compound  symmetry  system  theory  remark  result
alpha-alumina  R-3c  C–Zn complex (C_Al–Zn_Al), charge +2, spin 1, about C1 symmetry, nucleus: Zn with 5 O at 1.92 to 2.12 Å, part of the defect, 1.96 Å from the atom with the most spin  PBEsol on HSE06 geometries  -  atomic spin population (Voronoi partitioning) 0.065 electrons
monoclinic zirconia  P21/c  Cr dopant on a Zr site, charge 0, spin 1, about C1 symmetry, nucleus: Cr with 6 O at 1.79 to 2.33 Å, part of the defect and with the most spin  DD-PBE0 on HSE06 geometries  -  atomic spin population (Voronoi partitioning) 2.040 electrons
sinoite (disilicon dinitride oxide)  -  Co dopant on a Si site, charge -1, spin 2, about C1 symmetry, nucleus: Si with 1 O at 1.59 Å and 3 N at 1.73 to 1.74 Å, 3.16 Å from the atom with the most spin  DD-PBE0 on HSE06 geometries  -  atomic spin population (Voronoi partitioning) 0.011 electrons
carbon (C)  Fd-3m  substitutional Fe impurity, charge -1, spin 1/2, about C3v symmetry, nucleus: Fe with 4 C at 1.75 Å, part of the defect and with the most spin  DD-PBE0 on HSE06 geometries  -  atomic spin population (Voronoi partitioning) 0.645 electrons
4H-silicon carbide  -  Cd dopant on a Si site, 4H polytype, charge 0, spin 1, on the hexagonal site of Si, about Cs symmetry, nucleus: Cd with 4 C at 2.11 to 2.20 Å, part of the defect, 2.18 Å from the atom with the most spin  PBEsol on HSE06 geometries  -  atomic spin population (Voronoi partitioning) 0.151 electrons
hafnon (hafnium silicate)  -  Al–F complex (Al_Si–F_O), charge +1, spin 1/2, about C1 symmetry, nucleus: F with 1 Al at 1.73 Å and 2 Hf at 2.19 to 2.48 Å, part of the defect, 2.78 Å from the atom with the most spin  PBEsol on HSE06 geometries  -  atomic spin population (Voronoi partitioning) 0.002 electrons
diamond cubic silicon  -  Pt–Se complex (Pt_Si–Se_Si), charge +1, spin 1/2, about C1 symmetry, nucleus: Se with 3 Si at 2.43 Å and 1 Pt at 2.52 Å, part of the defect, 2.52 Å from the atom with the most spin  PBEsol on HSE06 geometries  sensitive to the k-mesh  atomic spin population (Voronoi partitioning) 0.024 electrons
zinc-blende SiGe  F-43m  interstitial vanadium atom, an ordered alloy, charge 0, spin 1/2, about C3v symmetry, nucleus: Si with 4 Ge at 2.40 Å, 9.93 Å from the atom with the most spin, mean of 3 alike  PBEsol on HSE06 geometries  the ground state is unsure  atomic spin population (Voronoi partitioning) 0.001 electrons
diamond-cubic Ge  Fd-3m  Ag on Ge's site, at the measured lattice, charge -2, spin 1/2, about Cs symmetry, nucleus: Ge with 4 Ge at 2.43 to 2.46 Å, 6.17 Å from the atom with the most spin  PBEsol on HSE06 geometries  probably depends on the cell's size; sensitive to the k-mesh  atomic spin population (Voronoi partitioning) 0.013 electrons
monoclinic HfO2  P21/c  N on O's site next to Ta on Hf's site, charge +1, spin 1/2, on the O site with 3 Hf at a mean 2.08 Å, about C1 symmetry, nucleus: Ta with 6 O at 1.94 to 2.17 Å and 1 N at 2.02 Å, part of the defect, 2.02 Å from the atom with the most spin  HSE06  this charge is never the stable one  atomic spin population (Voronoi partitioning) -0.013 electrons; PAW-sphere s spin population of the atom -0.019 electrons; d-orbital spin population in the atom's PAW sphere -0.018 electrons; f-orbital spin population in the atom's PAW sphere 0.005 electrons
rutile titanium dioxide  P42/mnm  Pd dopant on a Ti site, charge +2, spin 1, about Cs symmetry, nucleus: Ti with 6 O at 1.81 to 2.14 Å, 2.14 Å from the atom with the most spin  PBEsol on HSE06 geometries  a lower, rearranged state exists  atomic spin population (Voronoi partitioning) -0.025 electrons
HZO (HfZrO4)  Pc  La–W complex (La_Zr–W_Hf), polar orthorhombic phase, Hf and Zr in alternate (001) planes, charge 0, spin 1/2, about C1 symmetry, nucleus: Zr with 7 O at 2.03 to 2.26 Å, 3.48 Å from the atom with the most spin  PBEsol on HSE06 geometries  -  atomic spin population (Voronoi partitioning) 0.006 electrons
A-lanthanum oxide  -  Sr–vacancy complex (Sr_La–V_O), charge 0, spin 1/2, on the O site with 6 La at a mean 2.73 Å, about Cs symmetry, nucleus: La with 6 O at 2.30 to 2.76 Å, 3.93 Å from the atom with the most spin, mean of 2 alike  PBEsol on HSE06 geometries  -  atomic spin population (Voronoi partitioning) 0.129 electrons
wurtzite aluminum nitride  -  Ge–Zr complex (Ge_Al–Zr_Al), charge +1, spin 1/2, about Cs symmetry, nucleus: Al with 4 N at 1.85 to 1.90 Å, 3.2 Å from the atom with the most spin, mean of 2 alike  HSE06  this charge is never the stable one  atomic spin population (Voronoi partitioning) 0.005 electrons; PAW-sphere s spin population of the atom 0.001 electrons; site-projected net spin of p character (PAW sphere) 0.002 electrons
wurtzite gallium nitride  -  interstitial Mo atom, charge +3, spin 3/2, about Cs symmetry, nucleus: Mo with 6 N at 2.04 to 2.45 Å and 5 Ga at 2.44 to 2.69 Å, part of the defect and with the most spin  PBEsol on HSE06 geometries  -  atomic spin population (Voronoi partitioning) 1.916 electrons
IGZO (InGaZnO4)  P2/m  Au dopant on a Ga site, Ga and Zn ordered in rows, charge -1, spin 1/2, about Cs symmetry, nucleus: Au with 5 O at 2.07 to 2.35 Å, part of the defect and with the most spin  r2SCAN on HSE06 geometries  -  atomic spin population (Voronoi partitioning) 0.494 electrons
zircon (ZrSiO4)  -  N–P complex (N_O–P_Si), charge +1, spin 1/2, about Cs symmetry, nucleus: Si with 4 O at 1.62 to 1.63 Å, 3.55 Å from the atom with the most spin, mean of 2 alike  PBEsol on HSE06 geometries  -  atomic spin population (Voronoi partitioning) 0.000 electrons
antiferrodistortive strontium titanate  -  Ir dopant on a Ti site, charge 0, spin 1/2, about C1 symmetry, nucleus: Ir with 6 O at 1.95 to 2.01 Å, part of the defect and with the most spin  r2SCAN on HSE06 geometries  some of the distortion may be the host's own  atomic spin population (Voronoi partitioning) 0.592 electrons
MgO  Fm-3m  Zr on Mg's site, charge 0, spin 1, about D4h symmetry, nucleus: Zr with 6 O at 2.21 to 2.28 Å, part of the defect and with the most spin  HSE06  -  atomic spin population (Voronoi partitioning) 1.308 electrons; PAW-sphere s spin population of the atom 0.096 electrons; site-projected net spin of p character (PAW sphere) -0.007 electrons; d-orbital spin population in the atom's PAW sphere 0.962 electrons; f-orbital spin population in the atom's PAW sphere 0.001 electrons
zinc-blende gallium arsenide  F-43m  Ga–N complex (Ga_As–N_As), charge +1, spin 1/2, about C1 symmetry, nucleus: Ga with 3 As at 2.43 to 2.45 Å and 1 Ga at 2.56 Å, 2.56 Å from the atom with the most spin  DD-PBE0 on HSE06 geometries  -  atomic spin population (Voronoi partitioning) 0.177 electrons
zinc-blende GaP  F-43m  Os on Ga's site, charge 0, spin 1/2, about C3v symmetry, nucleus: Ga with 4 P at 2.36 to 2.40 Å, 3.82 Å from the atom with the most spin, mean of 6 alike  PBEsol on HSE06 geometries  -  atomic spin population (Voronoi partitioning) 0.005 electrons
rutile SnO2  P42/mnm  Sc on Sn's site, charge 0, spin 1/2, about Cs symmetry, nucleus: Sn with 6 O at 2.05 to 2.07 Å, 4.84 Å from the atom with the most spin, mean of 2 alike  HSE06  -  atomic spin population (Voronoi partitioning) 0.000 electrons; d-orbital spin population in the atom's PAW sphere 0.001 electrons
bixbyite In2O3  Ia-3  W on In's site next to a vacancy of In, charge +1, spin 1/2, on the In site with 6 O at a mean 2.18 Å and the In site with 6 O at a mean 2.19 Å, about C1 symmetry, nucleus: In with 6 O at 2.10 to 2.27 Å, 2.22 Å from the atom with the most spin  PBEsol on HSE06 geometries  this charge is never the stable one  atomic spin population (Voronoi partitioning) -0.006 electrons